{"formula": "individual Pt adatom at the Au(111) B-step with triangular microfacets", "xc": "GGA-PBEsol", "remark": "the adatom is metastable, as it's lower once it enters or rearranges the surface", "energy change for attachment to the step from the lower terrace, relative to the terrace site [eV]": -1.062}
{"formula": "a single Ti adatom at an A step (with a square microfacet) of Co(0001)", "xc": "RPBE", "energy change for attachment to the step from the lower terrace, relative to the terrace site [eV]": -0.562}
{"formula": "a single Cr adatom at an A step (with a square microfacet) of Pd(111)", "xc": "GGA-PBEsol", "energy change for attachment to the step from the lower terrace, relative to the terrace site [eV]": -1.036}
{"formula": "single Ag adatom at a type-A step edge (square microfacet) of Os(0001)", "xc": "RPBE", "energy change for attachment to the step from the lower terrace, relative to the terrace site [eV]": -0.552}
{"formula": "single Zn adatom at a type-A step edge (square microfacet) of Ru(0001)", "xc": "RPBE", "energy change for attachment to the step from the lower terrace, relative to the terrace site [eV]": -0.716}
{"formula": "single Mg adatom at a type-A step edge (square microfacet) of Cu(111)", "xc": "GGA-PBEsol", "energy change for attachment to the step from the lower terrace, relative to the terrace site [eV]": -0.502}
{"formula": "single Ir adatom at a type-A step edge (square microfacet) of Ni(111)", "xc": "r2SCAN+rVV10", "energy change for attachment to the step from the lower terrace, relative to the terrace site [eV]": -1.558}